Formula; Symmetry; Case; Functional; Remark; ⁹¹Zr quadrupole coupling constant C_Q [MHz]
ordered Hf0.5Zr0.5O2; Pc, no. 7; yttrium–fluorine complex (Y_Zr–F_O), polar orthorhombic phase, Hf and Zr in alternate (001) planes, charge -1, spin 1/2, on the O site with 1 Hf and 2 Zr at a mean 2.11 Å, about C1 symmetry, nucleus: Zr with 6 O at 2.11 to 2.40 Å and 1 F at 2.19 Å, with the most spin; DD-PBE0 on HSE06 geometries; "not checked against measurements; this charge is never the stable one"; 22.8
monoclinic ZrO2; P21/c; N on O's site next to Ti on Zr's site, charge 0, spin 1/2, on the O site with 3 Zr at a mean 2.09 Å, about C1 symmetry, nucleus: Zr with 6 O at 2.05 to 2.25 Å and 1 N at 2.18 Å, 2.18 Å from the atom with the most spin; DD-PBE0 on HSE06 geometries; "not checked against measurements; this charge is never the stable one"; -26.5